{"compound": "substitutional P on the Si site with added H near the HfO₂/Si(001) interface", "system": "at a depth of 0.4 Å in Si, measured from interface 1 between its upper (001) face and HfO₂", "method": "HSE06", "remark": "one site in one model", "net spin moment, q = -2 [μB]": 0.00}
{"compound": "O vacancy with extra F near the Si(001)/SiO₂ interface, model 3", "system": "5.6 Å from interface 1 on the amorphous SiO₂ side", "method": "HSE06", "remark": "one site in one model", "net spin moment, q = 0 [μB]": 1, "shortest interatomic distance from the F atom to a bonded neighbour, Si, charge state 0 [Å]": 1.583, "IAO charge of the F atom, charge state 0 [e]": -0.53, "Hirshfeld spin on the main spin-bearing atom, Si, q = 0 [μB]": 0.65}
{"compound": "O interstitial (O_i) near the interface, m-HfO₂(001) on a-SiO₂", "system": "5.1 Å into the monoclinic HfO2 from interface 2, bonded to 3 Hf + 1 O at charge +2, bonded to 3 Hf at charge -2", "method": "HSE06", "remark": "one site in one model; the defect moves or rebonds away from this site", "net spin moment, q = 0 [μB]": 0.00, "shortest interatomic distance from the O atom to a bonded neighbour, Hf, charge state 0 [Å]": 2.041, "IAO charge of the O atom, charge state 0 [e]": -0.76}
{"compound": "normal Si–Si bond plus one extra H atom near the interface of SiO₂ with Si₀.₅Ge₀.₅(001) pseudomorphically strained to Si", "system": "1.6 Å deep in Si₀.₅Ge₀.₅, measured from interface 1", "method": "HSE06", "remark": "one site in one model; its depth differs with its charge", "net spin moment, q = -1 [μB]": 0.00, "shortest interatomic distance from the H atom to a bonded neighbour, Si, charge state -1 [Å]": 1.526, "IAO charge of the H atom, charge state -1 [e]": -0.20}
{"compound": "Ga on Si's site near the interface of amorphous SiO₂ on amorphous InGaZnO₄ (model 2)", "system": "site in the amorphous SiO₂ film, 2.8 Å off interface 1, CN = 4 (O)", "method": "HSE06", "remark": "one site in one model", "net spin moment, q = 0 [μB]": 1, "shortest interatomic distance from the Ga atom to a bonded neighbour, O, charge state 0 [Å]": 1.769, "IAO charge of the Ga atom, charge state 0 [e]": 1.23, "Hirshfeld spin on the main spin-bearing atom, O, q = 0 [μB]": 0.61}
{"compound": "a Si vacancy near the interface of Al2O3 on 4H-SiC(0001)", "system": "5.9 Å into the 4H-SiC from interface 1, the Si face, (0001), of 4H-SiC against Al2O3, at a site bonded to 4 C", "method": "HSE06", "remark": "one site in one model", "net spin moment, q = -4 [μB]": 0.00, "d(C–C), shortest across the vacancy in the -4 charge state [Å]": 3.39}
{"compound": "O vacancy with added H and OH near the interface of nitrided SiO2 on the polar faces of 4H-SiC", "system": "nitrided a-SiO₂ on 4H-SiC(0001), Si face, interface 1, 0.9 Å into the SiO₂", "method": "HSE06", "remark": "one site in one model", "net spin moment, q = +2 [μB]": 0.00}
{"compound": "Ga vacancy near the pseudomorphic Al₀.₅Ga₀.₅N/GaN(0001) interface", "system": "3.5 Å inside Al₀.₅Ga₀.₅N, measured from interface 2 with the N-polar (0001̄) face of GaN, bonded to 4 N", "method": "HSE06", "remark": "one site in one model; the defect moves or rebonds away from this site", "net spin moment, q = +4 [μB]": 1, "d(N–N), shortest across the vacancy in the +4 charge state [Å]": 1.26, "Hirshfeld spin on the main spin-bearing atom, N, q = +4 [μB]": 0.74}
{"compound": "F on N's site with added H near the interface of Si3N4 on the polar faces of GaN", "system": "6.1 Å into the GaN from interface 1, the Ga face, (0001), of GaN against Si3N4", "method": "HSE06", "remark": "one site in one model", "net spin moment, q = +3 [μB]": 0.00}
{"compound": "S_O near the a-HfO₂/monolayer MoS₂ interface", "system": "site in the amorphous HfO₂ film, 1.4 Å off interface 2, CN = 3 (Hf)", "method": "HSE06+D3(BJ)", "remark": "one site in one model", "net spin moment, q = 0 [μB]": 0.00, "shortest interatomic distance from the S atom to a bonded neighbour, Hf, charge state 0 [Å]": 2.588, "IAO charge of the S atom, charge state 0 [e]": -0.69}
{"compound": "interstitial H near the interface of GeO2 on Ge(111)", "system": "6.2 Å into the Ge from interface 1, bonded to 2 Ge at charge +1, bonded to 1 Ge at charge -1", "method": "HSE06", "remark": "one site in one model", "net spin moment, q = -1 [μB]": 0.00, "shortest interatomic distance from the H atom to a bonded neighbour, Ge, charge state -1 [Å]": 1.648, "IAO charge of the H atom, charge state -1 [e]": -0.17}
{"compound": "interstitial O near the interface of amorphous ZrO2 on amorphous Al2O3", "system": "5.3 Å into the amorphous ZrO2 from interface 1, bonded to 3 Zr at charge +2, bonded to 3 Zr at charge -2", "method": "HSE06", "remark": "one site in one model; its depth differs with its charge", "net spin moment, q = -1 [μB]": 1, "shortest interatomic distance from the O atom to a bonded neighbour, Zr, charge state -1 [Å]": 1.995, "IAO charge of the O atom, charge state -1 [e]": -0.70, "Hirshfeld spin on the main spin-bearing atom, O, q = -1 [μB]": 0.71}
{"compound": "an extra Y atom in hydrogenated amorphous silicon carbide (SiC:H) with 42% H", "system": "charge +3, mean over cells' lowest sites", "method": "r2SCAN", "remark": "the glass is a bond-switching model", "net spin magnetization [μB]": 0.0}
{"compound": "Si vacancy near the interface of a HfO₂/SiO₂ stack on Si(110)", "system": "in Si, 4.4 Å from interface 1 (upper Si(110) face in contact with SiO₂), site coordinated by 4 Si", "method": "HSE06", "remark": "one site in one model", "net spin moment, q = +2 [μB]": 0.00, "d(Si–Si), shortest across the vacancy in the +2 charge state [Å]": 2.88}
{"compound": "N_O defect near the interface between amorphous HfO₂ and the amorphous InGaZn₄O₇ beneath it", "system": "site in the amorphous HfO₂ film, 0.7 Å off interface 2, CN = 3 (Hf)", "method": "HSE06", "remark": "one site in one model; the defect moves or rebonds away from this site; its depth differs with its charge", "net spin moment, q = +4 [μB]": 1, "shortest interatomic distance from the N atom to a bonded neighbour, O, charge state +4 [Å]": 1.316, "IAO charge of the N atom, charge state +4 [e]": 0.08, "Hirshfeld spin on the main spin-bearing atom, N, q = +4 [μB]": 0.49}
{"compound": "interstitial H near the a-HfO₂/a-Al₂O₃ interface", "system": "1.0 Å inside a-Al₂O₃ from interface 1, coordinated by 1 O (q = +1) or by 1 Al and 1 Hf (q = -1)", "method": "HSE06", "remark": "one site in one model; the H stays a proton, with its electrons on the stack's own atoms", "net spin moment, q = 0 [μB]": 1, "shortest interatomic distance from the H atom to a bonded neighbour, O, charge state 0 [Å]": 0.998, "IAO charge of the H atom, charge state 0 [e]": 0.37, "Hirshfeld spin on the main spin-bearing atom, Hf, q = 0 [μB]": 0.35}